Computed values

In3GaBr3 (Pm-3m, cubic) / r²SCAN (remark: doubtful) / mean density of states in a window of roughly ±0.4 eV centred on EF 0.254 states/eV per atom